{"formula": "splitting of chemisorbed SiClN(CH3)2 into adsorbed SiN(CH3)2 and a chlorine adatom on Si-terminated MoSi2(112) with the tetragonal structure", "xc": "optB88-vdW//rev-vdW-DF2", "remark": "not checked against measurements", "reaction energy (each species adsorbed separately) [eV]": -0.08}
{"formula": "bare Ru(0001)", "case": "inhibitor layer of 1,3-dimethylimidazol-2-ylidene (bound by IMe → C5H7N2* + ½ H2), 1.57 nm² cell, 0.6 molecules per nm²", "xc": "r2SCAN+rVV10", "fraction of the surface covered by the molecules' van der Waals spheres": 0.19, "diameter of the widest opening [Å]": 9.2, "mean height of the molecules' top atoms above the surface [Å]": 5.3}
{"formula": "an isolated pair of neutral Co and Tc atoms", "case": "lowest electronic state found, relative to the separate atoms", "xc": "scalar-relativistic ωB97M-V", "remark": "not checked against measurements", "interaction energy (2 Å apart) [eV]": -0.701}
{"formula": "monoclinic hafnia", "sg": "P21/c", "case": "C dopant on an O site paired with a Mg dopant on a Hf site, lowest-energy configuration for each charge state", "xc": "HSE06 hybrid DFT", "remark": "the supercell may bias an open shell's anisotropy; not checked against measurements", "slope of the formation energy with tensile biaxial strain in the (001) plane (charge +1, Fermi level at the valence band top) [meV/%]": 15, "slope of the formation energy with tensile strain under uniaxial stress along [100] (charge +1, Fermi level at the valence band top) [meV/%]": -47}
{"formula": "polar Pca2₁ HfO2 with cation-site fractions of 12.5% In and 12.5% Nb", "case": "zero external stress, single Hf24In4Nb4O64 SQS cell, lowest-lying free (unconstrained) switching path found, 32-f.u. cell", "xc": "GGA-PBEsol", "remark": "not checked against measurements; the saddle is unconfirmed", "switching barrier [meV per formula unit]": 47.6}
{"formula": "Li/Zr co-doped zinc-blende GaN (4.17% Li and 8.33% Zr, as fractions of cation sites)", "case": "fully relaxed, single Ga42Zr4Li2N48 SQS", "xc": "HSE06 on r2SCAN+rVV10 geometries", "remark": "not checked against measurements", "energy relative to the wurtzite phase [meV per formula unit]": 56.2}
{"formula": "the reaction CH3* → CH2* + H* on Al/Co-terminated CoAl(110)", "xc": "harmonic transition-state theory on optB88-vdW//rev-vdW-DF2", "remark": "the same calculation in rev-vdW-DF2 missed its lab check on barriers", "log10 of the forward rate constant in s⁻¹ (200 °C)": 9.4, "log10 of the forward rate constant in s⁻¹ (300 °C)": 10.1, "log10 of the forward rate constant in s⁻¹ (400 °C)": 10.6, "log10 of the backward rate constant in s⁻¹ (300 °C, per site at unit coverages)": 8.3}
{"formula": "δ-Ni2Si(100) (axes b < a < c), Ni-terminated: cyclo[CH(SiH3)CHCHCHCH]* → cyclo[CH(SiH2)CHCHCHCH]* + H*", "xc": "RPBE//rev-vdW-DF2", "remark": "it probably has a faster way to split", "activation barrier from the adsorbed reactant [eV]": 0.03, "energy of the transition state relative to the gas-phase reactant [eV]": -1.55}